compound, symmetry, system, theory, remark, result
boron nitride, "F-43m, No. 216", "iron atom occupying a boron lattice site (FeB), 1 × 10^20 defects per cm^3, each with charge -1 and 4 unpaired electrons, no phonon scattering by free carriers", r2SCAN + T-matrix and Boltzmann transport, this method missed its lab check on dopants that give free carriers; leaves out scattering by the defect's spin or reorientation, average inverse relaxation time for phonon-defect scattering at 3 THz (mass term only) 0.34 ns⁻¹; average inverse relaxation time for phonon-defect scattering at 4 THz (mass term only) 1.3 ns⁻¹; average inverse relaxation time for phonon-defect scattering at 6 THz (mass term only) 12 ns⁻¹; average inverse relaxation time for phonon-defect scattering at 8 THz (mass term only) 120 ns⁻¹; average inverse relaxation time for phonon-defect scattering at 12 THz (mass term only) 160 ns⁻¹; average inverse relaxation time for phonon-defect scattering at 16 THz (mass term only) 69 ns⁻¹
IGZO, "R3m, No. 160", "arsenic atom occupying an oxygen lattice site (AsO), ordered model, neutral defect with 1 unpaired electron, O site with 1 Ga and 3 Zn nearest neighbors, defect density 1e20 cm⁻³", r2SCAN + T-matrix and Boltzmann transport, "this method missed its lab check; leaves out scattering by the defect's spin or reorientation; the real, disordered material conducts heat much less well", average inverse relaxation time for phonon-defect scattering at 0.5 THz (mass term only) 0.0043 ns⁻¹; average inverse relaxation time for phonon-defect scattering at 1 THz (mass term only) 0.075 ns⁻¹; average inverse relaxation time for phonon-defect scattering at 1.5 THz (mass term only) 0.46 ns⁻¹; average inverse relaxation time for phonon-defect scattering at 2 THz (mass term only) 1.9 ns⁻¹; average inverse relaxation time for phonon-defect scattering at 3 THz (mass term only) 12 ns⁻¹; average inverse relaxation time for phonon-defect scattering at 4 THz (mass term only) 23 ns⁻¹